Simulation summary

Compound  Symmetry  Functional  Lowest q = 0 optical phonon frequency ν_opt (minus sign if imaginary) [1/cm]
cubic Rh2TaMg  Fm-3m  r2SCAN meta-GGA  154.5